- NbLaS4 [C2/c]: r²SCAN theoretical E_gap 0.79 eV